{"compound": "CHC(CF)O adsorbed on Cu(111)", "method": "rev-vdW-DF2", "shortest bond from adsorbate C to surface Cu [Å]": 1.94, "C-H bond length within the adsorbate [Å]": 1.11, "longest C-C bond length within the adsorbate [Å]": 1.51, "C-O bond length within the adsorbate [Å]": 1.23, "C-F bond length within the adsorbate [Å]": 1.36}